Task: estimate the PBE+D3(BJ) result for CaAgAs (11-20) [P6_3/mmc] (6.6 Å thick layer).
Answer: EA 4.06 eV

Q: What does GGA-PBEsol give for zinc-blende gallium bismuthide (1 1 0) [F-43m] (9.0 Å thick layer)?
A: The mean nearest-neighbour distance is 2.730 Å, the extent of the slab's atomic coordinates along the surface normal is 7.339 Å and the shortest interatomic distance is 2.720 Å.

Q: What does rVV10 give for the (1 1 0) face of niobium nitride (NbN) [I4_1md] (7.1 Å thick layer) (remark: doubtful: it includes the strain energy of another functional's geometry)?
A: The surface energy per unit area is 2.93 J/m^2.

Task: estimate the LDA result for the Bi(Si) defect in SnSiO4 [I-4] (site fraction 1/5).
Answer: total magnetic moment per cell 1 μB and maximum local spin moment 0.191 μB

Q: What does GGA-PBEsol give for ZrTiSi2 [P2_1/m]?
A: The ΔHf is -0.91 eV atom⁻¹.

Q: What does LDA give for Cu3Sn (0001) [P6_3/mmc] (6.3 Å thick layer)?
A: The density of states within about 0.2 eV of the Fermi energy is 0.376 states/eV per atom.

Task: estimate the r2SCAN+SOC result for NbWCN (11-20) [P3m1] (7.3 Å thick layer).
Answer: density of states within about 0.2 eV of the Fermi energy 0.506 states/eV per atom

Task: estimate the r²SCAN result for Ge2SbAuTe5 [P3m1].
Answer: density of states within about 0.4 eV of the Fermi energy 0.512 states/eV per atom